First-principles data

According to MACE-MPA-0 (machine-learned potential), TaNbWMo [I4/mmm, tetragonal] has a volume of 17.0 Å3/atom.
At the LDA level, MgPd2Ag [Fm-3m] shows a volume of 15.0 Å3/atom.
At the HISS+SOC level, KCdSbCl6 [P312, trigonal] (-1% biaxial strain in the (0001) plane) shows a volume of 31.2 Å3/atom.
According to GGA-PBEsol, CaB2HfO6 [R-3c, rhombohedral] (-1.2% biaxial strain in the (0001) plane) has a lowest zone-centre optic mode frequency (negative when imaginary) of 48.76 cm^-1, an ε∞ (isotropic average) of 3.424, a static refractive index n(0) averaged over directions of 1.850 and a double refraction (ne − no) of -0.121.
According to HSE06+D3, LuScSe2BrCl [Pmm2, orthorhombic] (on the lattice of LuScS2BrCl) has a lowest zone-centre optic mode frequency (negative when imaginary) of 43.78 cm^-1.
According to LDA, Hf2ZrSiO8 [I-4, tetragonal] (remark: doubtful: it includes the strain energy of another functional's geometry) has a mixing energy relative to Zr3SiO8 and Hf3SiO8 in the I-42m structure of -0.627 meV per atom.
According to LAK, Ca3AgMg2 [P4/mmm, tetragonal] (on the lattice of Ca3AgIn2) has a calculated bandgap of 0.00 eV.
At the HSE06 level, Al5NP4 [Imm2, orthorhombic] shows a calculated bandgap of 1.26 eV.
At the r²SCAN level, chalcopyrite zinc tin nitride (+1% uniaxial strain along [001]) shows a unit-cell parameter a of 4.732 angstrom, a lattice parameter c of 9.680 angstrom, a ρ of 6.499 g/cm3, a mean distance to the closest neighbouring atom of 2.061 angstrom, a minimum first-shell distance around Zn of 2.056 angstrom and a maximum first-shell Zn–neighbour separation r_max of 2.056 angstrom.
According to PET-MAD-S 1.6+D3(BJ) (machine-learned potential), MgS [P42/mnm] (+2% biaxial strain in the (110) plane, other dimensions held) has a strain energy of 7.494 meV per atom and a mean in-plane normal stress in the tension-positive convention of 2.495 GPa.
According to r2SCAN+SOC, TaNbCo4Al6 [I4/mmm, tetragonal] (+1% biaxial strain in the (100) plane, other dimensions held) has a D(E) averaged from about 0.4 eV below to about 0.4 eV above EF of 0.496 states/eV per atom, a strain energy of 3.253 meV per atom and a mean in-plane normal stress in the tension-positive convention of 3.965 GPa.
According to LDA, Cs2AgCl7 [I4/mmm, tetragonal] (remark: doubtful: it includes the strain energy of another functional's geometry) has an E_f of -1.18 eV/atom.